Simulation summary

binary-encounter-Bethe (BEB) theory on Hartree-Fock orbitals with an ωB97M-V threshold predicts that gaseous InCl3(OMe2) (name: trichloro(dimethyl ether)indium) (remark: not checked against measurements) has a total electron-impact ionization cross section at 12 eV of 0.283 Å², a total electron-impact ionization cross section at 15 eV of 2.37 Å², a total electron-impact ionization cross section at 20 eV of 6.64 Å², a total electron-impact ionization cross section at 30 eV of 12.7 Å², a total electron-impact ionization cross section at 50 eV of 18.1 Å² and a total electron-impact ionization cross section at 70 eV of 19.4 Å².
DFT-r2SCAN predicts that O at the [1-210](10-13) STGB in hcp Ru (tilt axis [1-210], boundary plane (10-13)) (one solute atom per 0.67 nm²) (remark: not checked against measurements; the host has moments that may be an artifact) has a free-surface segregation energy from an interstitial site in bulk Ru (negative if bound) (solute at its most stable site on either fracture surface) of -4.33 eV.
DFT-r2SCAN gives a Ga atom (bonded to 5 O; to 6 O without the defect; 2.25 Å from the defect) at interstitial H (charge -1; as a hydroxyl; nearest metals Ga at 2.2 Å, Ga at 2.3 Å, Ga at 2.6 Å, Zn at 2.7 Å and Ga at 2.8 Å) in melt-quenched amorphous InGaZnO4 (quench rate 270 K/ps) (remark: such values missed their lab check; a learned potential made the glass; metals trap two of the electrons, and in HSE06 such forms are almost never as stable as charge +1; includes a lasting rearrangement of the glass) a quadrupole coupling C_Q of ⁷¹Ga of 17.2 MHz and a field-gradient asymmetry η of 0.65.
HISS gives a Pd-for-Si substitution in β-Si3N4 (net spin 1 μB at charge -3 and 0 μB at charge -4) (remark: an unsure charge correction; such barriers missed their lab check, and real ones can be far lower) a classical capture barrier from the configuration-coordinate curves (electron capture at charge -3) of 0.05 eV, a Marcus capture barrier (electron capture at charge -3) of 0.01 eV and a Marcus capture barrier (hole capture at charge -4) of 2.47 eV.
scalar-relativistic Hartree-Fock gives a single gas-phase pair of neutral Be and I atoms (lowest electronic state found, classical scattering by the repulsive part of the potential, by centre-of-mass energy) (remark: not checked against measurements; the basis may hold a barely bound electron too tightly) a momentum-transfer cross section (at 3000 eV) of 0.256 Å².
r2SCAN + spin-orbit coupling predicts that C15b MgCu4Sn (r2SCAN structure) has a mean Fermi velocity of 8.58 ×10⁵ m/s.
transition-state theory on optB88-vdW//r2SCAN+rVV10 predicts that (cyclopentadienyl)tris(dimethylamido)hafnium adsorbed on a full inhibitor layer of trimethylamine (bound by NMe3 → C3H8N* + ½ H2; 3.4 per nm²) on clean W(110) (1.48 nm² cell, gas at 10 Pa) (remark: not checked against measurements; with estimated vibrations) has a log10 of the equilibrium fractional coverage by the intact molecule, ignoring reactions (250 °C) of -7.7.
HSE06 ΔSCF on r2SCAN geometries gives an O atom (of a hydroxyl; neighbours Ga at 1.85 Å (which has 4 O), Zn at 2.18 Å (5 O); H at 0.972 Å; 0.97 Å from the defect) at interstitial H (charge +1; as a hydroxyl; nearest metals Ga at 2.4 Å, Zn at 2.5 Å, Ga at 3.1 Å, In at 3.2 Å and Zn at 3.7 Å) in a-In–Ga–Zn–O with cation ratio In:Ga:Zn = 3:2:1 (remark: a learned potential made the glass; without the cell's charged background, about 0.2 eV higher per unit of positive charge) a core-level O 1s binding-energy shift (relative to its element's mean in the defect-free film) of 1.98 eV.